Calculated properties

Task: estimate the PBEsol+U result for a (010)-oriented MgZn2O3 surface in Cc (film 14.5 angstroms in thickness) (remark: doubtful: it includes the strain energy of another functional's geometry).
Answer: γ_surf 1.2 J m-2

Task: estimate the r2SCAN+rVV10 result for a Bi-on-S substitution (site 7 of 7) in W3SnS7Se in P3m1 (1 out of 21).
Answer: lattice parameter a 3.304 Å, c-axis lattice parameter 25.25 Å, average distance from the dopant site to its 3 nearest neighbors 2.867 Å and ΔV/V (per-atom volumes) 2.249 %

Task: estimate the MVS result for a (0001)-oriented Ag6Al surface in R-3 (film 11.6 angstroms in thickness).
Answer: work function φ 4.5 eV

Task: estimate the DFT-LDA result for CaMg2ZnN in P4/mmm.
Answer: average volume per atom 17 Å³ per atom

Task: estimate the EAM (force field) result for a (001)-oriented Ta2Pd surface in P4/nmm (film 9.3 angstroms in thickness).
Answer: γ_surf 2.4 J m-2

Q: What does r2SCAN+SOC give for a Ta-on-Nb substitution in Nb2Pt9Au in P4/mmm (1 out of 8) (remark: doubtful: it includes the strain energy of another functional's geometry)?
A: The ΔE_sub is -0.2 eV.

Task: estimate the DFT (PBEsol) result for MoWTl2O8 in Immm.
Answer: formation energy -1.5 eV atom⁻¹

Q: What does DFT (PBEsol) give for a neutral Mo vacancy in Zr2WMoC4 in P2/m (32-atom cell)?
A: The average DOS within approximately ±0.4 eV of the Fermi level is 0.320 states/eV per atom.

Task: estimate the r2SCAN+rVV10 result for Ta substituting for Mo in Ti2WMoTe8 in Pmm2 (1 in 4) (remark: doubtful: it includes the strain energy of another functional's geometry).
Answer: ΔE_sub -0.5 eV

Q: What does SevenNet-0 (machine-learned potential) give for Ac4Cd4AsP3O4 in I4mm?
A: The B_0 is 77 GPa.

Task: estimate the r2SCAN+rVV10 result for Mo2Se3Te in R3m.
Answer: lattice parameter a 3.369 Å and c-axis lattice parameter 40.05 Å

Task: estimate the r2SCAN+SOC result for neutral antisite Se on the Te sublattice (next to 4 Cd) in Cd5HgSe4Te2 in Cm (36-atom cell, chemical potentials of the pure elements) (remark: doubtful: it includes the strain energy of another functional's geometry).
Answer: defect formation enthalpy ΔH_f -0.4 eV

Q: What does r2SCAN+SOC give for MnCo4 in I4/m?
A: The net magnetization is 2.1 μB per atom.

Q: What does r2SCAN+rVV10 give for Sc2CS in P63/mmc?
A: The average volume per atom is 15 Å³ per atom.

Q: What does HSE06 hybrid DFT give for C substituting for As in Fr3Cu3As2 in R-3m (1 in 8)?
A: The calculated max. energy gap near E_F is 1.125 eV, the calculated energy gap between occupied and unoccupied states is 1.125 eV, the net spin magnetic moment per cell is 1 μ_B and the highest spin moment of any atom is 0.289 μ_B.

Q: What does r2SCAN meta-GGA give for a neutral vacant Sc site (site 2 of 3) in Y2Sc3InN6 in C2 (supercell size: 36 atoms) (remark: doubtful: the moment doesn't fit the electron count, so bands are partly filled on this k-mesh)?
A: The net spin magnetic moment per cell is 2.728 μ_B and the highest spin moment of any atom is 0.426 μ_B.